Formula  Space group  System  Method  Remark  Result
WSSe  -  sheet, +1% biaxial strain in its plane  PET-OMat-S+D3(BJ) (machine-learned potential)  without LO-TO splitting  highest Γ-point phonon frequency 414 1/cm
WReS4  #6  -  r2SCAN+rVV10  -  near-Fermi-level density of states (DOS, window half-width ≈ 0.4 eV) 0.263 states/eV per atom
delta-tungsten mononitride  -  +3.6% [1-100] uniaxial strain  PET-MAD-S 1.6 (machine-learned potential)  -  strain energy per atom 15.47 meV/atom; uniaxial stress (tension positive) 12.96 GPa
Ba2ZrRuO6  #225  -  PBEsol  -  total magnetic moment per atom 0.20 μ_B/atom
Li2AuGa  #216  -  PET-MAD-S 1.6 (machine-learned potential)  -  K0 65 GPa
Sr6N2BiAs  #225  at the lattice parameters of Sr6N2BiSb  PET-OMAD-S (machine-learned potential)  -  shear modulus (VRH average) 42.43 GPa; Young's modulus E in the Hill approximation 98.55 GPa; elastic stiffness c11 110.7 GPa; elastic stiffness c12 17.37 GPa; elastic stiffness c44 39.81 GPa; isotropic Poisson ratio (VRH) 0.161
sodium metaphosphate  #167  (0001) plane strained biaxially by +3%, remaining dimensions unchanged  r²SCAN  doubtful  strain energy per atom 6.336 meV/atom
Sr2HfSnO6  #123  -  r²SCAN  -  calculated minimum direct band gap 4.063 eV
Ni3Sn2Sb2  #12  -1.5% [001] uniaxial strain  r²SCAN  -  average volume per atom 18.0 Å3/atom
Zr2SbN2  #139  P = 2 GPa  r²SCAN  -  average volume per atom 17.5 Å3/atom
Sc2CuZnSi4  #115  -  PBEsol  -  enthalpy of formation -0.47 eV atom⁻¹
CdZn5STe5  #156  -  PBEsol  -  average volume per atom 27.4 Å3/atom
diamond cubic tin  -  -  r2SCAN+D3(BJ)  -  near-Fermi-level density of states (DOS, window half-width ≈ 0.2 eV) 0.023 states/eV per atom
KNaH4N2  #6  P = 4.5 GPa  PW91  -  calculated electronic band gap 2.23 eV
Ba3ZrTi2O9  P4mm  -  PBEsol  -  lattice parameter a 4.052 Å; cell parameter along the c axis 12.14 Å; theoretical density 6.188 g/cm^3; average nearest-neighbor distance 2.143 Å; shortest O nearest-neighbour distance 1.862 Å; maximum first-shell bond length around oxygen 2.069 Å
Ga4SbAs2P  #111  -  PBEsol  -  average volume per atom 23.7 Å3/atom